DFT results

According to DFT-PBEsol, tetragonal In2AsBi [P-4m2, no. 115] (using the In2AsSb cell parameters) has a mean distance to the closest neighbouring atom of 2.869 angstrom and an average of the 10 shortest interatomic distances from the Bi site of 3.193 angstrom.
At the PBEsol0 level, hexagonal LiCNS [P6_3mc, no. 186] shows a calculated band gap of 6.3 eV.